Calculated properties

| Compound | Space group | Case | Functional | Remark | Result |
|---|---|---|---|---|---|
| MgPt2Ni | P4/mmm | neutral Ni vacancy, supercell of 32 atoms | DFT-PBEsol | - | average DOS within approximately ±0.4 eV of the Fermi level 0.891 states/eV per atom; spin polarization P close to the Fermi level -15.24 %; highest spin moment of any atom 0.727 Bohr magnetons |
| BiSb2GaTe6 | Cm | 2D sheet, layer count 2 | r2SCAN+D3(BJ)-ATM | - | cleavage energy 0.27 J m-2 |
| Hg3ZnSe2Te2 (11-20) | R3m | 8.8-Å-thick slab | DFT (r2SCAN) | - | VBM depth below vacuum 5.40 eV |
| BaYCo4P4 (101) | P4/mmm | 3.5-Å-thick slab | PBEsol+SOC | - | γ_surf 1.53 J m-2 |
| BaGa2Ge2 (010) | Cmcm | 10.7-Å-thick slab | hybrid DFT (HSE06) | - | theoretical E_gap 0.00 eV |
| Zr6RhSb2 | P31m | neutral interstitial H atom, 27-site supercell, all Δμ = 0 relative to the elemental phases | r2SCAN+SOC | doubtful: it includes the strain energy of another functional's geometry | ΔE_f -0.62 eV |
| RbInS2 | R-3m | - | AK13 | doubtful | harmonic mean of the directional hole effective masses 1.041 mₑ |
| InGa2As3 | Pmm2 | neutral Ga vacancy (site 3 of 3), 24-atom cell, from the pure elements | r2SCAN+D3(BJ) | doubtful | ΔE_f 3.49 eV |
| CdHg5S6 | P1 | neutral Hg on the S site (next to 2 Hg), supercell of 24 atoms | HSE06+D3(BJ) | - | theoretical widest band gap in the vicinity of the Fermi level 0.891 eV; theoretical occupied-unoccupied gap 0.891 eV |
| SiS2 | - | (010) film, about 12 Å thick, with O for the outermost S | hybrid DFT (HSE06) | - | theoretical E_g (direct) 4.279 eV |
| La2MoO5 | I4/m | substitutional Fe on the Mo site, 1 out of 4 | r2SCAN+rVV10 | - | M_tot per cell 2 Bohr magnetons; highest spin moment of any atom 1.523 Bohr magnetons |
| AgCu (11-20) | R-3m | 8.3-Å-thick slab | WC | - | work function φ 4.36 eV |
| TiFe3Al2 | P4/mmm | - | DFT-PBEsol | - | average DOS within approximately ±0.2 eV of the Fermi level 0.971 states/eV per atom; spin polarization P close to the Fermi level -55.01 %; polycrystalline shear modulus in the Voigt-Reuss-Hill approximation 107.1 GPa; aggregate Young's modulus Y (VRH) 271.2 GPa; elastic constant C11 322.6 GPa; elastic constant C12 121.1 GPa |
| Zn2SiF8 (010) | C2/m | 9.7-Å-thick slab | DFT (r2SCAN) | - | VBM depth below vacuum 8.92 eV |
| Ba4Mg2RhCu | P-6m2 | neutral Mg vacancy (next to 3 Rh), 32-site supercell, all Δμ = 0 relative to the elemental phases | DFT (r2SCAN) | doubtful | ΔE_f 0.73 eV |
| Sc4ZrRh5 (110) | P4/mmm | 9.0-Å-thick slab | HSE03 | - | theoretical E_gap 0.00 eV |
| Ni4Cu5 (101) | I4/mmm | 9.5-Å-thick slab | DFT (r2SCAN) | - | work function φ 4.54 eV |
| MgIrZn | - | (110) slab, about 9 Å thick, with aluminum in place of the outermost magnesium | DFT-PBEsol | - | average DOS within approximately ±0.2 eV of the Fermi level 0.569 states/eV per atom |
| Ba2AgSbO6 | I4/m | (100) surface, 8.4 Å film | hybrid DFT (HSE06) | - | theoretical E_g (direct) 1.461 eV |
| In2Al3PAs4 | P1 | substitutional Si on the P site, 1 out of 4 | SevenNet-0 (machine-learned potential) | - | substitution energy E_sub 1.36 eV |
| Ga2Al (001) | P4/mmm | 12.2-Å-thick slab | hybrid DFT (HSE06) | doubtful: it includes the strain energy of another functional's geometry | γ_surf 0.42 J m-2 |
| Ga2Al2N3As | P1 | neutral Al on the As site (next to 1 Al and 3 Ga), 32-site supercell, all Δμ = 0 relative to the elemental phases | SCAN+rVV10 | doubtful: it includes the strain energy of another functional's geometry | ΔE_f 2.54 eV |
| Cs2Br2ClF3 | P3m1 | - | SevenNet-l3i5+D3(BJ) (machine-learned potential) | doubtful: it relaxed to a cell whose proportions differ from the given one's by over 8% | polycrystalline shear modulus in the Voigt-Reuss-Hill approximation 1.20 GPa; aggregate Young's modulus Y (VRH) 3.45 GPa; highest Γ-point phonon frequency of the simulation cell 425.2 cm^-1; polycrystalline Poisson's ratio ν (Hill average) 0.442 |
| Gd2B3C2 (100) | Cmmm | 8.5-Å-thick slab | DFT-PBEsol | - | magnetic moment 2.06 μ_B/atom |